Simulation summary

YAs contact to c-BN (110) / r2SCAN with HSE06 band edges (remark: this method failed its lab check) / barrier height Φ_Bn 2.37 eV / barrier height Φ_Bp 3.41 eV
α-FeSi2 contact to GaN (0001) / r2SCAN with HSE06 band edges (remark: this method failed its lab check) / barrier height Φ_Bn 0.75 eV / barrier height Φ_Bp 2.40 eV
Hf2Si contact to Si (111), with segregated N / r2SCAN with HSE06 band edges (remark: this method failed its lab check) / barrier height Φ_Bn 0.49 eV / barrier height Φ_Bp 0.63 eV
MnSi contact to Si (111), with segregated Mo / r2SCAN with HSE06 band edges (remark: this method failed its lab check) / barrier height Φ_Bn 0.43 eV / barrier height Φ_Bp 0.69 eV
interface between Zn0.9Hf0.1O1.1 and 4H-SiC / r2SCAN with hybrid band edges (remark: a learned potential made the glass; this method failed a lab check: barrier for electrons) / electron tunneling barrier -1.536 eV
Ir (001) on top of LaInO3 (100) / r2SCAN+rVV10 with HSE06 band edges / barrier height Φ_Bn 1.70 eV
Ni (001) on top of MoO3 (100) / r2SCAN+rVV10 with HSE06 band edges / barrier height Φ_Bn 0.38 eV
interface between B0.9Mg0.1O1.45 and GaN / r2SCAN with hybrid band edges (remark: a learned potential made the glass; this method failed a lab check: barrier for electrons) / electron tunneling barrier 4.41 eV
Ru2B3 on AlGaN2(0001) / r2SCAN with HSE06 band edges (remark: this method failed its lab check) / barrier height Φ_Bn 2.19 eV / barrier height Φ_Bp 1.99 eV
TiGa3 contact to 4H-SiC (0001) / r2SCAN with HSE06 band edges (remark: this method failed its lab check) / barrier height Φ_Bn 1.47 eV / barrier height Φ_Bp 1.67 eV
Pd7Se4 (100)/Ta3N5 (110) Schottky contact / r2SCAN+rVV10 with HSE06 band edges (remark: this method failed a lab check: a barrier's change between two metals on one substrate) / barrier height Φ_Bn 0.58 eV / barrier height Φ_Bp 1.66 eV
TiMn2 on 4H-SiC(000-1) / r2SCAN with HSE06 band edges (remark: this method failed its lab check) / barrier height Φ_Bn 1.56 eV / barrier height Φ_Bp 1.57 eV
TaO2 (100)/PtO2 (100) Schottky contact / r2SCAN+rVV10 with HSE06 band edges (remark: this method failed a lab check: a barrier's change between two metals on one substrate) / barrier height Φ_Bn 0.92 eV / barrier height Φ_Bp 1.19 eV
Ni (111) on top of B2O3 (01−11) / r2SCAN+rVV10 with HSE06 band edges / barrier height Φ_Bn 3.50 eV
MnIr (110)/Ba3TiS5 (001) Schottky contact / r2SCAN+rVV10 with HSE06 band edges (remark: this method failed a lab check: a barrier's change between two metals on one substrate) / barrier height Φ_Bn 0.80 eV / barrier height Φ_Bp 1.40 eV
YPd3 contact to Ge (001) / r2SCAN with HSE06 band edges (remark: this method failed its lab check) / barrier height Φ_Bn 0.62 eV / barrier height Φ_Bp 0.03 eV
TiN (001) on top of YF3 (001) / r2SCAN+rVV10 with HSE06 band edges / barrier height Φ_Bn 2.94 eV
Ta2N (10-10)/CuCl (110) Schottky contact / r2SCAN+rVV10 with HSE06 band edges (remark: this method failed a lab check: a barrier's change between two metals on one substrate) / barrier height Φ_Bn 0.93 eV / barrier height Φ_Bp 1.43 eV
Sc(0001) on LiNbO3(11−20) (lithium niobate structure) / r2SCAN+rVV10 with HSE06 band edges / barrier height Φ_Bn 0.61 eV
Hf (0001)/GaP (110) Schottky contact / r2SCAN+rVV10 with HSE06 band edges (remark: this method failed a lab check: a barrier's change between two metals on one substrate) / barrier height Φ_Bn 1.08 eV / barrier height Φ_Bp 1.13 eV
CoIn2 on Si(111) / r2SCAN with HSE06 band edges (remark: this method failed its lab check) / barrier height Φ_Bn 0.48 eV / barrier height Φ_Bp 0.64 eV
Pb (111) on top of Zr-terminated CaZrO3 (010) / r2SCAN+rVV10 with HSE06 band edges / barrier height Φ_Bn 2.15 eV
Ca5Ge3 contact to Si (111) / r2SCAN with HSE06 band edges / barrier height Φ_Bn 0.71 eV / barrier height Φ_Bp 0.41 eV
Ru2Si contact to Si (110), with segregated Te / r2SCAN with HSE06 band edges (remark: this method failed its lab check) / barrier height Φ_Bn 0.28 eV / barrier height Φ_Bp 0.84 eV